When IrAl5 (space group Pmmm) (+1.6% biaxial strain in the (010) plane) is calculated with DFT (PBEsol), the density of states within about 0.2 eV of the Fermi energy is 0.359 states/eV per atom, the strain energy E_s is 4.616 meV per atom and the average of the two in-plane principal stresses (tension taken as positive) is 2.960 GPa.

We ran rev-vdW-DF2 on Rh5Sn3 (space group Cmmm) and found that its density of states within about 0.2 eV of the Fermi energy is 0.560 states/eV per atom.

We ran DFT (LDA) on ordered Hf0.5Zr0.5Ag (space group P4mm) and found that its density of states within about 0.2 eV of the Fermi energy is 0.513 states/eV per atom and its mean carrier speed at the Fermi energy is 5.091 10⁵ m/s.

We ran r2SCAN+SOC on Ag3CuIn2 (space group Pm) (+2.25% shear strain between [001] and [010]) and found that its density of states within about 0.2 eV of the Fermi energy is 0.257 states/eV per atom, its strain energy E_s is 1.060 meV per atom and its τ_shear is 0.761 GPa.

We ran r2SCAN+rVV10 on Sn3Se4Te2 (space group P-3m1) (on the lattice of Pt3Se4Te2) and found that its density of states within about 0.2 eV of the Fermi energy is 0.281 states/eV per atom.

When Sc2ZnGa (space group Fm-3m) is calculated with WC, the density of states within about 0.2 eV of the Fermi energy is 0.691 states/eV per atom and the mean carrier speed at the Fermi energy is 3.027 10⁵ m/s.

When BaSb2O6 (barium antimonate) (space group P4/mmm) is calculated with rev-vdW-DF2, the density of states within about 0.2 eV of the Fermi energy is 0.242 states/eV per atom.

When Cu3In2Ge (space group P6/mmm) is calculated with DFT (r2SCAN), the density of states within about 0.2 eV of the Fermi energy is 0.350 states/eV per atom.

When Mo2Co3Ni (space group P-6m2) is calculated with hybrid DFT (HSE06), the density of states within about 0.2 eV of the Fermi energy is 0.601 states/eV per atom, the spin polarisation near the Fermi level is -19.91 % and the largest atomic spin magnetic moment is 2.088 Bohr magnetons.

We ran DFT (r2SCAN) on Sr2CaZn3 (space group P4/mmm) and found that its density of states within about 0.2 eV of the Fermi energy is 0.691 states/eV per atom, its isotropically averaged Drude plasma energy is 5.014 eV, its intraband plasma frequency ω_p (E ∥ ab) is 5.233 eV, its c-axis unscreened plasma energy is 4.545 eV, its ⟨ρλ⟩ (orientational average) is 13.61 10⁻¹⁶ Ω m² and its ab-plane ρ × λ is 12.34 10⁻¹⁶ Ω m².

When TiSTe (space group P-3m1) (-4.5% biaxial strain in the (0001) plane, other dimensions held) is calculated with r2SCAN+rVV10, the density of states within about 0.2 eV of the Fermi energy is 0.468 states/eV per atom, the strain energy E_s is 43.36 meV per atom and the average of the two in-plane principal stresses (tension taken as positive) is -7.300 GPa.

We ran rVV10 on GeSbTe3 (space group R3m) (-1.6% uniaxial strain along [1-100]) and found that its density of states within about 0.2 eV of the Fermi energy is 0.606 states/eV per atom, its strain energy E_s is 0.808 meV per atom and its uniaxial stress (+ tensile, − compressive) is -0.497 GPa.

We ran DFT (LDA) on HfZrNbTe6 (space group P3m1) (+1.6% biaxial strain in the (0001) plane, other dimensions held) and found that its density of states within about 0.2 eV of the Fermi energy is 0.504 states/eV per atom.

When VNi (space group P21/m) is calculated with hybrid DFT (HSE06), the density of states within about 0.2 eV of the Fermi energy is 0.787 states/eV per atom and the mean carrier speed at the Fermi energy is 3.734 10⁵ m/s.

We ran DFT (LDA) on MoPt2-type VPt2 (-0.75% biaxial strain in the (010) plane) and found that its density of states within about 0.2 eV of the Fermi energy is 0.681 states/eV per atom and its mean carrier speed at the Fermi energy is 4.730 10⁵ m/s.

We ran r2SCAN+SOC on HfTiC2 (space group Pmmn) (on the lattice of HfZrC2) and found that its density of states within about 0.2 eV of the Fermi energy is 0.138 states/eV per atom.